First-principles data

Compound & Symmetry & Method & Remark & Absolute value of the spin polarization at EF [%] & Magnetic energy difference ΔE = E_other − EFM (lowest-energy other order) [meV per magnetic atom] \\
\hline
cesium sodium titanium oxide Cs3Na2Ti8O18 & C2/m, No. 12 & r2SCAN & the magnetic order is undecided & 79 & -3 \\